| formula | symmetry | case | theory | remark | result | experiment |
|---|---|---|---|---|---|---|
| WHfLi2O6 | R3 | - | HSE06@PBE | - | calculated largest E_g near the Fermi energy 4.864 eV; calculated energy gap between occupied and unoccupied states 4.864 eV | - |
| dibismuth tritelluride | R-3m | atomically thin sheet, number of layers: 2 | HSE06@PBE | - | CBM depth below vacuum 4.25 eV | Bi2Te3 (R-3m): electron affinity = 5.2 eV |
| NbWMo2S8 | Pmm2 | neutral W interstitial, 24-atom cell | PBE+D3(BJ) | - | maximum host-atom displacement 3.009 Å | - |
| ZrSn2S6 | C2/m | - | DFT (LDA) | doubtful: the gap is so narrow that the bands may be inverted | electron effective mass m* 0.64 m0 | - |